First-principles data

| compound | space group | theory | result |
|---|---|---|---|
| Cs3RbTlBr5 | P1, #1 | PBEsol | mean distance from Rb to its 6 nearest neighbours 3.470 Å |
| Rb4HFBr2 | P2/m, #10 | r2SCAN | mean distance from Rb to its 6 nearest neighbours 3.195 Å |
| CsRb2Br3F6 | C2/m | PBEsol | mean distance from Rb to its 6 nearest neighbours 2.827 Å; mean distance from Cs to its 6 nearest neighbours 2.990 Å |
| Rb4AuICl2 | P2/m, #10 | r2SCAN | mean distance from Rb to its 6 nearest neighbours 3.455 Å |